Compound	Space group	Case	Method	Remark	Result
AgOF	C2/m	(010) surface, 4.8 Å film	r2SCAN+D3(BJ)	-	CBM depth below vacuum 5.52 eV
orthorhombic ZrNiSi	Imm2	(100) face, 5.9 Å film	HSE06	-	calculated band-gap energy 0.00 eV
CdSnGe2O6	C2/c	-	r2SCAN	-	hole conductivity effective mass (directional harmonic mean) 1.561 mₑ
LaTaN2O	Fmmm	-	r2SCAN	-	median optical excitation energy 4.601 eV
cubic PtPS	P213	-	sX-LDA	-	calculated band-gap energy 0.00 eV
tetragonal Al2PBi	I-42d	substitutional Te on the P site (Te(P)), 1 in 8	MS0	doubtful: it includes the strain energy of another functional's geometry	substitution energy 1.55 eV
tetragonal Cs2HgSnTe4	I-42m	(100) face, 13.5 Å film	HSE06	-	calculated band-gap energy 1.82 eV
monoclinic V5Mo7	C2/m	(100) face, 12.9 Å film	HSE12s	doubtful	near-Fermi-level density of states (DOS, window half-width ≈ 0.2 eV) 0.656 states/eV per atom
Hf5ZrC3O2	P1	-	r2SCAN	-	volume 13.3 Å^3/atom
tetragonal VCrFe	P4/nmm	-	PBEsol	-	a-axis lattice constant 2.852 Å; cell length c 8.469 Å; ρ 7.654 g/cm^3; average nearest-neighbour interatomic distance 2.428 Å; smallest interatomic separation 2.428 Å
monoclinic Al5GaP2As4	C2	-	SevenNet-l3i5 (machine-learned potential)	-	polycrystalline shear wave velocity 2.460 km s⁻¹; ΘD (elastic) 314.9 K
monoclinic RbKSe5	Cm	(010) face, 21.0 Å film	HISS	-	calculated min. direct gap 2.025 eV
monoclinic Hf3TiW4As8	Cm	-	PBEsol	-	near-Fermi-level density of states (DOS, window half-width ≈ 0.4 eV) 0.402 states/eV per atom; energy relative to the composition-weighted average of TiWAs2 and HfWAs2 in their Pmc21 forms 6.318 meV per atom
Sr2GeSe4	Ama2	-	r2SCAN	doubtful	hole conductivity effective mass (directional harmonic mean) 1.457 mₑ
orthorhombic SrAg2GeS4	I222	(001) face, 11.4 Å film	LDA	doubtful: it includes the strain energy of another functional's geometry	surface energy per unit area 0.51 J m⁻²
Mg4Ta3TiN8	R-3m	neutral N vacancy (next to 3 Mg, 2 Ta and 1 Ti), 32-atom cell, from the pure elements	PET-MAD-S 1.6 (machine-learned potential)	-	E_form 3.74 eV
monoclinic Hg2Zn3Se5	Cm	neutral Se vacancy (V(Se)) (site 2 of 5), 30-atom cell, from the pure elements	r2SCAN	-	E_form 1.45 eV
monoclinic In2Ga2Se3Te	Pm	2D sheet, 1 layer	HISS	doubtful	CBM depth below vacuum 4.17 eV
Ti2N	P-31m	(10-11) surface, 9.7 Å film	MACE-MPA-0 (machine-learned potential)	-	surface energy per unit area 2.22 J m⁻²
Rh2In3	P-3m1	(0001) surface, 21.9 Å film	PBEsol	-	surface energy per unit area 1.04 J m⁻²
L12 Ni3Si	-	substitutional Cd on the Ni site (Cd(Ni)), 1 in 24	HSE06	-	near-Fermi-level density of states (DOS, window half-width ≈ 0.4 eV) 0.229 states/eV per atom
tetragonal CePdAl3	-	(100) face, 10.6 Å film	MS-PBEl	doubtful: it includes the strain energy of another functional's geometry	surface energy per unit area 1.45 J m⁻²
monoclinic Na2AcYS4	P2/m	neutral S vacancy (V(S)) (next to 1 Ac, 3 Na and 2 Y), 32-atom cell, from the pure elements	MACE-MPA-0 (machine-learned potential)	-	E_form 4.07 eV
cubic AlB3N4	P-43m	substitutional Ge on the B site (Ge(B)), 1 in 12	HSE06	-	calculated widest DOS gap near the Fermi level EF 4.520 eV; calculated energy of the lowest unoccupied state relative to the highest occupied state 0.000 eV